## clean TiN(100), Br atom (bonded to Hf, and to Ti of the surface; one of 4 alike) of intact adsorbed HfBr4, coverage 0.86 per nm²
RPBE ΔSCF on r²SCAN+rVV10 geometries results
remark: its lab check passed, but had no case like this
BE(Br 3d5/2) relative to the Fermi edge with single-line experimental calibration: 69.91 eV

## adsorbed MoF6 on a bare monoclinic WO3 (001) surface, coverage 0.92 per nm², intact
r²SCAN+rVV10 results
remark: not checked against measurements
adsorbate binding energy E_b (more negative = stronger binding): -0.70 eV

## non-crystalline Ta2O5 with 4.7 surface OH per nm², reaction O-H* + AlEt3 → O-AlEt2* + C2H6 (first ligand exchange), 1.27 nm² cell
RPBE//r²SCAN+rVV10 results
remark: not checked against measurements; one patch of a glass that a learned potential made
adsorption energy before reaction, E(adsorbed) − E(separated): -0.09 eV
energy change on going from the separated reactants to the separated products: -2.32 eV
overall reaction energy at the best site found, separated reactants to separated products: -2.52 eV
energy of reaction from isolated reactants to adsorbed products, before any product desorbs: -1.36 eV

## gaseous SnH3(vinyl), name: trihydrido(vinyl)tin
r²SCAN-D4//ωB97X-D3(BJ) results
remark: not checked against measurements
first vertical ionization energy: 9.81 eV
AIE (cation rearranges): 7.59 eV

## non-crystalline Al2O3 with 7.2 surface OH groups per square nanometer, MoOCl4 adsorbed on a full inhibitor layer of (dimethylamino)trimethylsilane (bound by SiMe3(NMe2) + H* → SiC3H9* + C2H7N; 2.7 per nm²), less one molecule per cell,, 1.11 nm² cell
transition-state theory on rev-vdW-DF2//r²SCAN+rVV10 results
remark: not checked against measurements; one patch of a glass that a learned potential made; the slab has a lower form; with estimated vibrations
k_B T² d ln k_des/dT for molecular desorption at 400 °C: 0.59 eV
lg(k_des/s⁻¹), molecular desorption, T = 250 °C: 10.8
lg(k_des/s⁻¹), molecular desorption, T = 400 °C: 12.1
lg(k_des/s⁻¹), molecular desorption, T = 550 °C: 12.9

## gaseous Ta(SH)3, name: tris(sulfanyl)tantalum
binary-encounter-Bethe (BEB) theory on Hartree-Fock orbitals with an ωB97M-V threshold results
remark: not checked against measurements; Hartree-Fock's electronic state may differ from DFT's; a ground state's spin is unsure
k_iz (Maxwellian, T_e = 2 eV): 8.9e-16 m³/s
k_iz (Maxwellian, T_e = 3 eV): 5.6e-15 m³/s
k_iz (Maxwellian, T_e = 5 eV): 3.1e-14 m³/s
k_iz (Maxwellian, T_e = 10 eV): 1.4e-13 m³/s

## reaction ring-C6* → chain-C6* on Al/Rh-terminated RhAl(110), chain-C6: a chain of bare carbon atoms, ring-C6: a ring of bare carbon atoms
RPBE//rev-vdW-DF2 results
remark: not checked against measurements
reaction energy with each species adsorbed separately: -1.63 eV

## reaction in which water breaks the Si-Cl bond of aqueous Si(OH)3-Cl, 3 further explicit waters, in pure water, an alternative to the lowest path found, direct path with no adduct
r²SCAN-D4/SMD//B3LYP-D4 results
remark: this method missed its lab check
Gibbs free energy of activation ΔG‡ at 25 °C for the greatest climb from the reactants or any previously reached minimum: 41.6 kJ/mol

## H interstitial in an electrode/dielectric/electrode stack of (010)-oriented monoclinic HfO2 between Pt(111), 3.8 Å inside the electrode from interface 1, 9.4×10¹³ per cm²
GGA-PBEsol results
remark: one site in one model; only metastable here
Q_Bader(H): 0.00 e

## a-In-Zn-O (cation ratio In:Zn = 1:3), O atom (neighbours Zn at 1.86 Å (which has 4 O), Zn at 1.90 Å (4 O), Zn at 1.92 Å (4 O); 3.65 Å from the defect) at interstitial H (charge -1; as H on metal; nearest metals Zn at 1.7 Å, Zn at 1.7 Å, Zn at 2.5 Å, Zn at 2.7 Å and Zn at 2.8 Å)
r²SCAN results
remark: not checked against measurements; a learned potential made the glass; usually not the lowest form at this charge; without the cell's charged background, about 0.2 eV higher per unit of positive charge; with the core hole its sign may differ
initial-state chemical shift of the O 1s binding energy from its mean in the defect-free film: -0.99 eV
defect-induced initial-state shift in the O 1s binding energy of the same atom: -0.63 eV

## bare W(110) surface, reaction [C2H6N]* + HfCp(OMe)3 → OMe* + [C2H6N]Hf(C5H5)(OMe)2 (HfCp(OMe)3 = (cyclopentadienyl)trimethoxohafnium) at a full inhibitor layer of bis(dimethylamino)dimethylsilane (bound by SiMe2(NMe2)2 → SiC4H12N* + C2H6N*; 1.3 per nm²), 1.48 nm² cell
rev-vdW-DF2//r²SCAN+rVV10 results
remark: not checked against measurements
ΔE_r for non-interacting reactants going to non-interacting products: 0.25 eV

## dissociative electron capture by gaseous TiOCl to give TiCl + O⁻
B2GP-PLYP-D3(BJ)//ωB97X-D3(BJ) results
remark: not checked against measurements
thermochemical threshold at 0 K: 5.78 eV

## dissociation of adsorbed H2 into 2 H adatoms on Mo(110) with N(CH3)2 preadsorbed at 2.7 nm⁻², 1.12 nm² cell
rev-vdW-DF2 results
H–H separation in the transition state of the bond undergoing scission: 0.95 Å
ν_imag of the transition state (magnitude, slab frozen): 68 1/cm
total net Bader charge of the adsorbed species in the TS geometry: -0.27 e

## a-InGaZnO (In:Ga:Zn = 2:2:1), In atom (bonded to 5 O and 1 H; to 5 O without the defect; 1.86 Å from the defect) at interstitial H (charge -1; as H on metal; nearest metals Ga at 1.8 Å, In at 1.9 Å, Ga at 2.8 Å, In at 3.1 Å and In at 3.3 Å)
r²SCAN results
remark: not checked against measurements; a learned potential made the glass; usually not the lowest form at this charge; without the cell's charged background, about 0.2 eV higher per unit of positive charge; with the core hole its sign may differ
initial-state chemical shift of the In 1s binding energy from its mean in the defect-free film: -0.83 eV
defect-induced initial-state shift in the In 1s binding energy of the same atom: -0.49 eV

## gas-phase reaction GaMe2(NHMe) → GaMe2 + NHMe
a collision-limit estimate on PBE0-D3(BJ) results
remark: not checked against measurements
log10 of an upper bound on the high-pressure rate constant in s⁻¹ at 200 °C: -19.0
log10 of an upper bound on the high-pressure rate constant in s⁻¹ at 300 °C: -12.4
log10 of an upper bound on the high-pressure rate constant in s⁻¹ at 400 °C: -7.8

## cyclo[CH2CH2CH2CH2CHCH] on Ru/Si-terminated RuSi(110) in the CsCl structure type
optB88-vdW//rev-vdW-DF2 results
remark: the same calculation in rev-vdW-DF2 missed its lab check on binding energies
harmonic free energy of adsorption at 10 Pa and 200 °C: 0.38 eV
harmonic free energy of adsorption at 10 Pa and 300 °C: 0.64 eV
harmonic free energy of adsorption at 10 Pa and 400 °C: 0.90 eV